Compound	Space group	Method	Result
rhombohedral AuK<sub>3</sub>S<sub>2</sub>	#167	r²SCAN+rVV10	nearest neighbours (Au–S) 2.31 Å; nearest neighbours (K–S) 3.19 Å
orthorhombic CuBaF<sub>5</sub>	#71	DFT (r2SCAN)	nearest neighbours (Cu–F) 1.76 Å; nearest neighbours (Ba–F) 2.66 Å
monoclinic Hg<sub>5</sub>KCl<sub>11</sub>	#12	r²SCAN+rVV10	nearest neighbours (Hg–Cl) 2.32 Å; nearest neighbours (K–Cl) 3.21 Å
orthorhombic Sn<sub>2</sub>NpNiO<sub>8</sub>	#65	r²SCAN+U	nearest neighbours (Np–O) 2.02 Å; nearest neighbours (Sn–O) 2.03 Å; nearest neighbours (Ni–O) 2.09 Å
YMo2F11	Ibam	r²SCAN+U	nearest neighbours (Mo–F) 1.99 Å; nearest neighbours (Y–F) 2.26 Å
NaCr2PaO8	I-4m2	DFT (r2SCAN)	nearest neighbours (Cr–O) 1.64 Å; nearest neighbours (Pa–O) 2.16 Å; nearest neighbours (Na–O) 2.31 Å
tetragonal Zn<sub>5</sub>ZrY<sub>4</sub>	#123	DFT (r2SCAN)	nearest neighbours (Zr–Zn) 2.91 Å; nearest neighbours (Y–Zn) 3.08 Å
Mg3Pd	Cmcm	DFT (r2SCAN)	nearest neighbours (Mg–Pd) 2.69 Å
orthorhombic Pb<sub>3</sub>BaTe<sub>4</sub>	#65	r²SCAN+rVV10	nearest neighbours (Pb–Te) 3.23 Å; nearest neighbours (Ba–Te) 3.40 Å
TbDyCu2O4	P-3m1	DFT (r2SCAN)	nearest neighbours (Cu–O) 1.81 Å; nearest neighbours (Dy–O) 2.29 Å; nearest neighbours (Tb–O) 2.29 Å
Cs4CuP2Cl12	C2/m	r²SCAN+rVV10	nearest neighbours (P–Cl) 2.14 Å; nearest neighbours (Cu–Cl) 2.29 Å; nearest neighbours (Cs–Cl) 3.46 Å
tetragonal ZnPdCa<sub>2</sub>	#123	DFT (r2SCAN)	nearest neighbours (Ca–Pd) 3.09 Å; nearest neighbours (Ca–Zn) 3.09 Å
olivine LiFeAsO4	Pnma	r²SCAN+U	nearest neighbours (As–O) 1.68 Å; nearest neighbours (Fe–O) 2.06 Å; nearest neighbours (Li–O) 2.11 Å
KY2Ti2O5S2	P4/mmm	DFT (r2SCAN)	nearest neighbours (Ti–O) 1.80 Å; nearest neighbours (Y–O) 2.29 Å; nearest neighbours (Y–S) 2.96 Å; nearest neighbours (K–S) 3.44 Å
monoclinic SnPuRb<sub>2</sub>Te<sub>4</sub>	#10	r²SCAN+rVV10	nearest neighbours (Pu–Te) 3.11 Å; nearest neighbours (Sn–Te) 3.12 Å; nearest neighbours (Rb–Te) 3.64 Å
monoclinic Sr<sub>4</sub>AsPCl<sub>2</sub>	#10	r²SCAN+rVV10	nearest neighbours (Sr–P) 2.99 Å; nearest neighbours (Sr–As) 3.02 Å; nearest neighbours (Sr–Cl) 3.20 Å
orthorhombic Al<sub>3</sub>Ni<sub>3</sub>Er<sub>5</sub>Ge<sub>4</sub>	#59	DFT (r2SCAN)	nearest neighbours (Ni–Ge) 2.42 Å; nearest neighbours (Ni–Al) 2.60 Å; nearest neighbours (Er–Ni) 2.79 Å
monoclinic Mn<sub>2</sub>Hf<sub>2</sub>Si<sub>2</sub>C	#12	DFT (r2SCAN)	nearest neighbours (Mn–C) 1.83 Å; nearest neighbours (Mn–Si) 2.29 Å; nearest neighbours (Hf–C) 2.39 Å
rhombohedral PuScNa<sub>2</sub>O<sub>6</sub>	#148	DFT (r2SCAN)	nearest neighbours (Pu–O) 1.99 Å; nearest neighbours (Sc–O) 2.10 Å; nearest neighbours (Na–O) 2.36 Å
triclinic Ca<sub>4</sub>SiN<sub>4</sub>	#2	DFT (r2SCAN)	nearest neighbours (Si–N) 1.77 Å; nearest neighbours (Ca–N) 2.32 Å
CuZnAl	Pnma	DFT (r2SCAN)	nearest neighbours (Cu–Zn) 2.47 Å; nearest neighbours (Cu–Al) 2.48 Å
triclinic PdBr<sub>4</sub>Cl	#2	r²SCAN+rVV10	nearest neighbours (Br–Cl) 2.22 Å; nearest neighbours (Pd–Br) 2.46 Å
Ni8SiB2	C2/m	DFT (r2SCAN)	nearest neighbours (Ni–B) 2.04 Å; nearest neighbours (Ni–Si) 2.26 Å
monoclinic KRbGeSe<sub>2</sub>S	#12	r²SCAN+rVV10	nearest neighbours (Ge–S) 2.16 Å; nearest neighbours (Ge–Se) 2.29 Å; nearest neighbours (K–S) 3.12 Å; nearest neighbours (Rb–S) 3.34 Å